DFT results

triclinic ScZr4N (P-1), V_N^{×} defect, 36-atom simulation cell, with respect to the elemental phases | r²SCAN+SOC (remark: doubtful: it includes the strain energy of another functional's geometry) | defect formation enthalpy ΔHf: 4.0 eV
Rh2NiAl3 (P4/mmm), (110) surface, 6.3 Å film | DFT (PBEsol) | E_surf: 1.9 J m-2
orthorhombic Pt3Au (Pmmm), V_Pt^{×} defect (next to 2 Au and 10 Pt), 32-atom host supercell, Pt-rich regime | DFT (r2SCAN) | defect formation enthalpy ΔHf: 0.7 eV
CsCuCdSe2 (Cmme) | PET-OMAD-S (machine-learned potential) | enthalpy of formation: -0.7 eV per atom
trigonal Ti2Ni3Cu (P-3m1), (11-20) facet, thickness t = 4.1 Å | hybrid DFT (HSE06) (remark: doubtful: it includes the strain energy of another functional's geometry) | E_surf: 1.9 J m-2
monoclinic RbInP (C2/m), (010) facet, thickness t = 8.3 Å | r²SCAN+rVV10+SOC | calculated smallest valence-to-conduction band gap at the same k-point: 0.898 eV
cubic samarium dihydride (Fm-3m), (110) facet, thickness t = 9.6 Å | DFT (r2SCAN) | total magnetic moment per atom: 2.0 Bohr magnetons per atom
monoclinic Sn8Ge3Si5 (Pm) | MS1 | density of states within about 0.4 eV of the Fermi energy: 0.086 states/eV per atom
trigonal TiSi2C3 (P3m1), (11-20) facet, thickness t = 9.4 Å | DFT (PBEsol) | E_vac − E_CBM: 4.0 eV
trigonal Hf2TiSiC4 (P3m1), vanadium replacing Ti, sublattice concentration 1/4 | DFT (r2SCAN) (remark: doubtful) | net μ_spin per cell: 0.250 μ_B | largest on-site spin moment: 0.023 μ_B
RbCoF3 (P4/mmm), Fe substituting for Co, 1 in 6 | DFT (r2SCAN) (remark: doubtful: the cells may be in different spin or electronic states, so their differences needn't come from the stated change) | density of states within about 0.4 eV of the Fermi energy: 0.144 states/eV per atom
NaSnGaF6 (P312), neutral Cu interstitial, 27-atom cell | hybrid DFT (HSE06) | calculated widest band gap in the vicinity of the Fermi level: 2.253 eV | calculated HOMO-LUMO energy gap ΔEHL: 2.253 eV | net μ_spin per cell: 1 μ_B | largest on-site spin moment: 0.492 μ_B
trigonal Nb3V8Al (P3m1), Al_Nb^{×} defect (next to 4 Nb and 12 V), 36-atom host supercell | hybrid DFT (HSE06) | density of states within about 0.4 eV of the Fermi energy: 0.833 states/eV per atom
orthorhombic Ti3Ir2NiIn2Al (Amm2) | DFT (r2SCAN) | enthalpy of formation: -0.7 eV per atom
Cr6AlP (Pm-3), Bi substituting for P, 1 in 4 | PBEsol+DMFT | maximum long-time d-shell magnetic moment in the paramagnetic phase: 0.241 μ_B | largest instantaneous d-electron local moment: 2.020 μ_B
rhombohedral Zr3Ti3NbN7 (R3m) | DFT (r2SCAN) | density of states within about 0.4 eV of the Fermi energy: 0.392 states/eV per atom